First-principles data

TaCoGe (space group #186)
functional: optB86b-vdW
remark: doubtful: the average over energy may be far from the value at the Fermi level itself, and can even change the other way
density of states within about 0.2 eV of the Fermi energy: 0.279 states/eV per atom

Zr₃BN (space group #148)
functional: HSE06
density of states within about 0.2 eV of the Fermi energy: 0.497 states/eV per atom

β-W-type Nb₃In, P = 3 GPa
functional: HSE06
remark: doubtful: differences from other cells or methods may come from unequal k-meshes, smearings or other settings
density of states within about 0.2 eV of the Fermi energy: 1.225 states/eV per atom

B2 TiCu (space group Pm-3m), on the lattice of TiRu
functional: r2SCAN
density of states within about 0.2 eV of the Fermi energy: 0.556 states/eV per atom
mean Fermi speed: 3.985 10⁵ m/s
spin polarisation of the electronic states near the Fermi level: -11.44 %
maximum local spin moment: 0.697 μB